Computed values

PBEsol ΔSCF on r2SCAN+rVV10 geometries predicts that a surface Ru atom (bonded to 6 Al and 4 Ru, and to Ge and Cl of the adsorbate; 0.2 Å above the adsorbate-free surface's top heavy atom) beside reacted GeCl4 (split into ClGe (on Ru) and 3 × Cl (on Al and Ru)) on clean RuAl(110) (surface concentration Γ = 1.00 nm⁻²) (remark: its lab check passed, but had no case like this; other products may be lower) has a XPS chemical shift of Ru 3d5/2 from the substrate component of 0.29 eV.